DFT results

Q: What does r2SCAN give for ordered CdS0.2Se0.8(100) [Immm, orthorhombic] (5.9 Å film)?
A: The work function is 5.04 eV.